Computed values

When a surface Ni atom (bonded to H, 6 Al and 4 Ni; 0.2 Å below the adsorbate-free surface's top heavy atom; one of 2 alike) beside reacted AsH3 (split into AsH (on Al and Ni) and 2 × H (on Ni)) on bare (110) face of NiAl (surface coverage 1.08 nm⁻²) is calculated with r²SCAN ΔSCF on r²SCAN+rVV10 geometries (remark: its lab check passed, but had no case like this; other products may be lower), the Ni 2p3/2 binding energy (referenced to the Fermi level, calibrated to one measured line) is 852.73 eV, the Ni 2p3/2 core-level shift with respect to the substrate line is -0.14 eV, the initial-state term of ΔE_B(Ni 2p3/2) relative to the substrate line is -0.12 eV and the final-state component of the Ni 2p3/2 CLS (referenced to the substrate line) is -0.02 eV.

We ran RPBE ΔSCF on r²SCAN+rVV10 geometries on a surface Ni atom (bonded to H and 4 Si; 0.2 Å above the adsorbate-free surface's top heavy atom) beside intact adsorbed SiHMe3 on bare NiSi(010), in the setting Pnma, whose b is the shortest axis (coverage 0.89 per nm²) (remark: its lab check passed, but had no case like this; the thin slab distorts; the surface is metastable, as it has a lower form; its calibration, in a metal, may not carry over) and found that its Ni 2p3/2 binding energy (referenced to the Fermi level, calibrated to one measured line) is 853.04 eV.